compound & symmetry & system & functional & remark & result \\
\hline
Cu & No. 225 & diffusion of interstitial C, path: the lowest for long-range travel & r2SCAN & the same calculation in PBEsol missed its lab check & migration volume (positive if pressure raises the barrier) 1.7 Å³; slope of the migration barrier with tensile biaxial strain in the (111) plane (minimum over orientations) -117 meV/%; slope of the migration barrier with tensile biaxial strain in the (111) plane (maximum over orientations) 72 meV/%; slope of the migration barrier with tensile strain under uniaxial stress along [100] (minimum over orientations) -35 meV/%; slope of the migration barrier with tensile strain under uniaxial stress along [100] (maximum over orientations) 61 meV/% \\
alpha-Al$_2$O$_3$ & - & diffusion of interstitial Ag, path: the lowest for long-range travel within one plane, charge +1 & r2SCAN & a rival form or path lies close; not checked against measurements & migration volume (positive if pressure raises the barrier) -0.1 Å³; slope of the migration barrier with tensile biaxial strain in the (001) plane -36 meV/%; slope of the migration barrier with tensile strain under uniaxial stress along [100] (minimum over orientations) -101 meV/%; slope of the migration barrier with tensile strain under uniaxial stress along [100] (maximum over orientations) 78 meV/% \\